PBEsol+DMFT predicts that Ni3ZnSi2 [P6/mmm] has a theoretical E_gap of 0.00 eV.
r²SCAN gives Cu₂HgSe₂Te₂Zr [#42] (biaxially strained by -1% in the (100) plane) a longest Se bond length in the first coordination shell of 2.737 Å and an out-of-plane strain normal to (100) of 1.105 %.
HSE06 gives AlAs₅Ga₂Tl₂ [#119] a theoretical minimum direct energy gap of 0.217 eV.
MACE-MPA-0 (machine-learned potential) gives C₅Mn₄ [#87] a V/N of 8.3 Å³/atom.
r²SCAN+D3(BJ)-ATM gives BaSrSb2O4Cl2 [Amm2] an average electronic part of the relative permittivity of 3.823 and a polarization-averaged long-wavelength refractive index of 1.955.
r²SCAN+D3(BJ) gives MoSSe [#8] (+2.25% biaxial strain parallel to (100), zero out-of-plane strain) an avg. NN distance rNN of 2.456 Å, a shortest Se–neighbor distance in the first coordination shell of 2.543 Å and a longest Se bond length in the first coordination shell of 2.548 Å.
AM05 gives GaIn₅Ir₄Pd₂ [#139] (remark: doubtful: it includes the strain energy of another functional's geometry) an E_form of -0.26 eV atom⁻¹.
N12 predicts that GeO₈Sn₃ [#115] has a theoretical minimum direct energy gap of 1.774 eV.
DD-PBE0 gives InSiP [R3m] a theoretical minimum direct energy gap of 1.261 eV.
PET-OMat-S (machine-learned potential) predicts that Cd₂HgMgTe₄ [#6] has an E_form of -0.49 eV atom⁻¹.
r²SCAN predicts that CaPPt₃ [#99] has a room-temperature resistivity of 26.7 uOhm cm.
PET-OMat-S (machine-learned potential) gives Co₂Si₂V [#139] a Voigt–Reuss–Hill shear modulus of 61.18 GPa, a modulus of elasticity (Hill average) of 165.5 GPa, an elastic constant C11 of 254.9 GPa, an elastic constant C12 of 167.7 GPa, an elastic constant C13 of 132.2 GPa and an elastic constant C33 of 315.9 GPa.
r²SCAN+D3(BJ) gives AtO₂Sb [#63] (remark: without LO-TO splitting) an ω_max(Γ) of 717 1/cm.
HSE06 predicts that In₆Rh [#123] has a density of states within about 0.2 eV of the Fermi energy of 0.411 states/eV per atom.
PBEsol gives CdMg₃S₂Te₃Zn [#8] a hole effective mass (harmonic mean over directions) of 0.608 m0, a Voigt–Reuss–Hill shear modulus of 15.72 GPa, a modulus of elasticity (Hill average) of 42.34 GPa, a Γ-point frequency of the computational cell's topmost phonon branch of 343.9 1/cm, a mixing energy relative to CdZn₄S₂Te₃ and CdMg₄S₂Te₃ in the Cm structure of 35.55 meV/atom and a Hill-averaged Poisson ratio of 0.347.
LDA predicts that GePb₄Sn₃ [#38] (biaxially strained by -0.8% in the (010) plane) has a density of states within about 0.2 eV of the Fermi energy of 0.168 states/eV per atom, a total energy per atom referenced to zero strain of 1.107 meV/atom and a ⟨σ∥⟩ (tension positive) of -0.555 GPa.